First-principles data

Q: What does r2SCAN give for ZnAl₂S₄ (zinc thioaluminate) (space group #82)?
A: The shear modulus is 32 GPa and the modulus of elasticity is 79 GPa.

Task: estimate the r2SCAN result for Cs₄CdGa₁₂Sb₆P₄ (space group #217).
Answer: shear modulus 41 GPa and modulus of elasticity 98 GPa

Q: What does r²SCAN+rVV10 give for Ru3Sn4Sb3 (space group Im-3m)?
A: The shear modulus is 88 GPa and the modulus of elasticity is 215 GPa.

Task: estimate the r2SCAN result for Hf4BN3 (space group Pm-3m).
Answer: shear modulus 179 GPa and modulus of elasticity 433 GPa

Q: What does r2SCAN give for Os₂TaAl (space group #225)?
A: The shear modulus is 163 GPa and the modulus of elasticity is 412 GPa.

Task: estimate the r²SCAN+rVV10 result for SiS2 (space group P21/c).
Answer: shear modulus 11 GPa and modulus of elasticity 28 GPa

Task: estimate the r²SCAN+rVV10 result for Mg₄Sn₃GeN₈ (space group #6).
Answer: shear modulus 71 GPa and modulus of elasticity 183 GPa

Q: What does r2SCAN give for CaSc₄O₆ (space group #63)?
A: The shear modulus is 83 GPa and the modulus of elasticity is 213 GPa.

Task: estimate the r2SCAN result for ordered Ba₀.₅Ca₀.₅Ir₂ (space group #216).
Answer: shear modulus 45 GPa and modulus of elasticity 122 GPa

Q: What does r2SCAN give for Ti₂GeN (space group #194)?
A: The shear modulus is 95 GPa and the modulus of elasticity is 242 GPa.

Task: estimate the r²SCAN+rVV10 result for PtGeS (space group #198).
Answer: shear modulus 89 GPa and modulus of elasticity 224 GPa

Q: What does r²SCAN+rVV10 give for Be₂MnTe₃ (space group #44)?
A: The shear modulus is 27 GPa and the modulus of elasticity is 70 GPa.

Task: estimate the r²SCAN+rVV10 result for LaOI (space group P4/nmm).
Answer: shear modulus 23 GPa and modulus of elasticity 56 GPa

Q: What does r²SCAN+D4 give for TaSi₂P₄ (space group #160)?
A: The shear modulus is 39 GPa and the modulus of elasticity is 95 GPa.

Task: estimate the r2SCAN result for alpha-calcium nitride.
Answer: shear modulus 36 GPa and modulus of elasticity 93 GPa

Task: estimate the r2SCAN result for Sc₄Mo₅C₉ (space group #194).
Answer: shear modulus 153 GPa and modulus of elasticity 385 GPa